First-principles data

An In atom (with a share of the trapped electrons; neighbours O at 2.17, 2.19, 2.19 and 2.27 Å; nearest metal In at 2.99 Å; 1.89 Å from the defect) at an O vacancy with one H 2.9 Å away (charge -1; as H on metal; the missing O was bonded to 3 In and 1 Zn; the metals nearest to the vacant site are In at 1.9 Å, In at 2.1 Å, Zn at 2.2 Å, In at 2.2 Å and In at 3.6 Å) in a-In–Ga–Zn–O with cation ratio In:Ga:Zn = 4:1:1 was studied in HSE06 on r2SCAN geometries (remark: such values missed their lab check, which had only other elements; a learned potential made the glass; it may ionize in a larger cell; metals trap two of the electrons, and in HSE06 such forms are almost never as stable as charge +1), where its indium-115 quadrupolar coupling C_Q equals 246 MHz and its quadrupole asymmetry parameter η equals 0.58.
Within LAK on r2SCAN geometries, an In atom (with a share of the trapped electrons; neighbours O at 2.11, 2.19 and 2.19 Å; nearest metal Zn at 2.60 Å; 2.87 Å from the defect) at interstitial H (charge -1; as a hydroxyl; nearest metals Ga at 2.5 Å, Zn at 2.7 Å, Ga at 2.8 Å, Zn at 2.9 Å and In at 2.9 Å) in a-In–Ga–Zn–O with cation ratio In:Ga:Zn = 1:3:6 (remark: such values missed their lab check, which had only other elements; a learned potential made the glass; metals trap two of the electrons, and in HSE06 such forms are almost never as stable as charge +1; includes a lasting rearrangement of the glass) is found to have an indium-115 quadrupolar coupling C_Q of -387 MHz and a quadrupole asymmetry parameter η of 0.27.
An In atom (bonded to 5 O; 2.62 Å from the defect) at two interstitial H from a split H2 (charge 0; as one H on metal and a hydroxyl; the metals nearest to either H are Zn at 1.8 Å, In at 2.0 Å, Zn at 2.5 Å, In at 2.6 Å and In at 2.6 Å) in amorphous In-Zn-O with In:Zn = 2:1 was studied in r2SCAN (remark: such values missed their lab check, which had only other elements; a learned potential made the glass), where its indium-115 quadrupolar coupling C_Q equals 183 MHz and its quadrupole asymmetry parameter η equals 0.52.
Within HSE06 on r2SCAN geometries, an In atom (bonded to 5 O at 2.06 to 2.17 Å) in amorphous In-Ga-O with In:Ga = 2:1 (quenched structure 6, no defects) (remark: such values missed their lab check, which had only other elements; a learned potential made the glass) is found to have an indium-115 quadrupolar coupling C_Q of -282 MHz.